We ran a collision-limit estimate on ωB97M(2)//PBE0-D3(BJ) on the gas-phase reaction GeCl2(NH3) → GeCl2 + NH3 (remark: not checked against measurements) and found that its upper bound on log10(k∞/s⁻¹) at 200 °C is 7.8, its upper bound on log10(k∞/s⁻¹) at 300 °C is 9.3 and its upper bound on log10(k∞/s⁻¹) at 400 °C is 10.4. We ran a collision-limit estimate on PBE0-D3(BJ) on the gas-phase reaction NbF4 → NbF3 + F (remark: not checked against measurements; a ground state's spin is unsure) and found that its upper bound on log10(k∞/s⁻¹) at 200 °C is -42.5, its upper bound on log10(k∞/s⁻¹) at 300 °C is -32.1 and its upper bound on log10(k∞/s⁻¹) at 400 °C is -24.8. We ran a collision-limit estimate on r²SCAN-D4//PBE0-D3(BJ) on the gas-phase reaction ReCl5 → ReCl4 + Cl (remark: not checked against measurements; a ground state's spin is unsure) and found that its upper bound on log10(k∞/s⁻¹) at 200 °C is -13.7, its upper bound on log10(k∞/s⁻¹) at 300 °C is -8.3 and its upper bound on log10(k∞/s⁻¹) at 400 °C is -4.6. When the gas-phase reaction HfCl3(OSiH3) → HfCl2(OSiH3) + Cl is calculated with a collision-limit estimate on r²SCAN-D4//PBE0-D3(BJ) (remark: not checked against measurements), the upper bound on log10(k∞/s⁻¹) at 200 °C is -38.2, the upper bound on log10(k∞/s⁻¹) at 300 °C is -28.4 and the upper bound on log10(k∞/s⁻¹) at 400 °C is -21.5. We ran a collision-limit estimate on CCSD(T)//PBE0-D3(BJ) on the gas-phase reaction SiCl3(dmp) → SiCl3 + dmp (dmp: 3-dimethylaminopropyl) (remark: not checked against measurements) and found that its upper bound on log10(k∞/s⁻¹) at 200 °C is -21.8, its upper bound on log10(k∞/s⁻¹) at 300 °C is -14.3 and its upper bound on log10(k∞/s⁻¹) at 400 °C is -9.0. When the gas-phase reaction Ti(C5Me5)(OH)3 → Ti(C5Me5)(OH)2 + OH is calculated with a collision-limit estimate on PBE0-D3(BJ) (remark: not checked against measurements), the upper bound on log10(k∞/s⁻¹) at 200 °C is -24.6, the upper bound on log10(k∞/s⁻¹) at 300 °C is -17.0 and the upper bound on log10(k∞/s⁻¹) at 400 °C is -11.8. When the gas-phase reaction MgCl → Mg + Cl is calculated with a collision-limit estimate on CCSD(T)//PBE0-D3(BJ) (remark: not checked against measurements), the upper bound on log10(k∞/s⁻¹) at 200 °C is -19.5, the upper bound on log10(k∞/s⁻¹) at 300 °C is -13.6 and the upper bound on log10(k∞/s⁻¹) at 400 °C is -9.5. We ran a collision-limit estimate on CCSD(T)//PBE0-D3(BJ) on the gas-phase reaction InF3(thf) → InF3 + THF (thf: tetrahydrofuran) (remark: not checked against measurements) and found that its upper bound on log10(k∞/s⁻¹) at 200 °C is 3.3, its upper bound on log10(k∞/s⁻¹) at 300 °C is 5.8 and its upper bound on log10(k∞/s⁻¹) at 400 °C is 7.5. We ran a collision-limit estimate on CCSD(T)//PBE0-D3(BJ) on the gas-phase reaction Te(NEtMe)2 → Te(NEtMe) + NEtMe (remark: not checked against measurements) and found that its upper bound on log10(k∞/s⁻¹) at 200 °C is 1.0, its upper bound on log10(k∞/s⁻¹) at 300 °C is 4.4 and its upper bound on log10(k∞/s⁻¹) at 400 °C is 6.8. We ran a collision-limit estimate on CCSD(T)//PBE0-D3(BJ) on the gas-phase reaction SnF2Cl2 → SnFCl2 + F (remark: not checked against measurements) and found that its upper bound on log10(k∞/s⁻¹) at 200 °C is -32.4, its upper bound on log10(k∞/s⁻¹) at 300 °C is -23.7 and its upper bound on log10(k∞/s⁻¹) at 400 °C is -17.6. When the gas-phase reaction Bi(CF3)3 → Bi(CF3)2 + CF3 is calculated with a collision-limit estimate on CCSD(T)//PBE0-D3(BJ) (remark: not checked against measurements), the upper bound on log10(k∞/s⁻¹) at 200 °C is -2.2, the upper bound on log10(k∞/s⁻¹) at 300 °C is 1.6 and the upper bound on log10(k∞/s⁻¹) at 400 °C is 4.3. When the gas-phase reaction Ir(acnac)3 → Ir(acnac)2 + acnac (acnac: 4-methylamino-3-penten-2-onato) is calculated with a collision-limit estimate on r²SCAN-D4//PBE0-D3(BJ) (remark: not checked against measurements), the upper bound on log10(k∞/s⁻¹) at 200 °C is -11.5, the upper bound on log10(k∞/s⁻¹) at 300 °C is -5.7 and the upper bound on log10(k∞/s⁻¹) at 400 °C is -1.6. We ran a collision-limit estimate on ωB97M(2)//PBE0-D3(BJ) on the gas-phase reaction GaF3 → GaF2 + F (remark: not checked against measurements) and found that its upper bound on log10(k∞/s⁻¹) at 200 °C is -37.4, its upper bound on log10(k∞/s⁻¹) at 300 °C is -27.8 and its upper bound on log10(k∞/s⁻¹) at 400 °C is -21.1. We ran a collision-limit estimate on PBE0-D3(BJ) on the gas-phase reaction Ru(vtms)(CO)4 → Ru(vtms)(CO)3 + CO (vtms: vinyltrimethylsilane) (remark: not checked against measurements) and found that its upper bound on log10(k∞/s⁻¹) at 200 °C is 3.0, its upper bound on log10(k∞/s⁻¹) at 300 °C is 5.5 and its upper bound on log10(k∞/s⁻¹) at 400 °C is 7.3. We ran a collision-limit estimate on ωB97M-V//PBE0-D3(BJ) on the gas-phase reaction MoCpMe(CO)3 → MoCp(CO)3 + Me (remark: not checked against measurements) and found that its upper bound on log10(k∞/s⁻¹) at 200 °C is -2.4, its upper bound on log10(k∞/s⁻¹) at 300 °C is 1.2 and its upper bound on log10(k∞/s⁻¹) at 400 °C is 3.8. We ran a collision-limit estimate on CCSD(T)//PBE0-D3(BJ) on the gas-phase reaction BiMe2I → BiMe2 + I (remark: not checked against measurements) and found that its upper bound on log10(k∞/s⁻¹) at 200 °C is -8.1, its upper bound on log10(k∞/s⁻¹) at 300 °C is -3.9 and its upper bound on log10(k∞/s⁻¹) at 400 °C is -0.9. We ran a collision-limit estimate on ωB97M(2)//PBE0-D3(BJ) on the gas-phase reaction AlMeCl2(NH2Me) → AlMeCl2 + MeNH2 (remark: not checked against measurements) and found that its upper bound on log10(k∞/s⁻¹) at 200 °C is 1.7, its upper bound on log10(k∞/s⁻¹) at 300 °C is 4.6 and its upper bound on log10(k∞/s⁻¹) at 400 °C is 6.5. We ran a collision-limit estimate on PBE0-D3(BJ) on the gas-phase reaction AlH2(NiPr2) → AlH2 + NiPr2 (remark: not checked against measurements) and found that its upper bound on log10(k∞/s⁻¹) at 200 °C is -21.5, its upper bound on log10(k∞/s⁻¹) at 300 °C is -14.4 and its upper bound on log10(k∞/s⁻¹) at 400 °C is -9.5. When the gas-phase reaction In(allyl)Cl2 → InCl2 + allyl is calculated with a collision-limit estimate on CCSD(T)//PBE0-D3(BJ) (remark: not checked against measurements; the program warned about an electronic state), the upper bound on log10(k∞/s⁻¹) at 200 °C is -3.8, the upper bound on log10(k∞/s⁻¹) at 300 °C is 0.1 and the upper bound on log10(k∞/s⁻¹) at 400 °C is 2.8. When the gas-phase reaction ZnMeEt → ZnEt + Me is calculated with a collision-limit estimate on ωB97M-V//PBE0-D3(BJ) (remark: not checked against measurements), the upper bound on log10(k∞/s⁻¹) at 200 °C is -15.9, the upper bound on log10(k∞/s⁻¹) at 300 °C is -9.9 and the upper bound on log10(k∞/s⁻¹) at 400 °C is -5.8. We ran a collision-limit estimate on PBE0-D3(BJ) on the gas-phase reaction CuCp(NMe3) → CuCp + NMe3 (remark: not checked against measurements) and found that its upper bound on log10(k∞/s⁻¹) at 200 °C is 0.9, its upper bound on log10(k∞/s⁻¹) at 300 °C is 3.8 and its upper bound on log10(k∞/s⁻¹) at 400 °C is 5.8. When the gas-phase reaction Pb(OH)4 → Pb(OH)3 + OH is calculated with a collision-limit estimate on r²SCAN-D4//PBE0-D3(BJ) (remark: not checked against measurements), the upper bound on log10(k∞/s⁻¹) at 200 °C is -6.5, the upper bound on log10(k∞/s⁻¹) at 300 °C is -2.2 and the upper bound on log10(k∞/s⁻¹) at 400 °C is 0.8. We ran a collision-limit estimate on ωB97M(2)//PBE0-D3(BJ) on the gas-phase reaction Ti(CH2Ph)Cl3 → TiCl3 + CH2Ph (remark: not checked against measurements) and found that its upper bound on log10(k∞/s⁻¹) at 200 °C is -1.5, its upper bound on log10(k∞/s⁻¹) at 300 °C is 2.1 and its upper bound on log10(k∞/s⁻¹) at 400 °C is 4.7. When the gas-phase reaction Ti(CF3)(NMe2)3 → Ti(CF3)(NMe2)2 + NMe2 is calculated with a collision-limit estimate on r²SCAN-D4//PBE0-D3(BJ) (remark: not checked against measurements; a species has a lower, rearranged form), the upper bound on log10(k∞/s⁻¹) at 200 °C is -17.2, the upper bound on log10(k∞/s⁻¹) at 300 °C is -10.5 and the upper bound on log10(k∞/s⁻¹) at 400 °C is -5.8.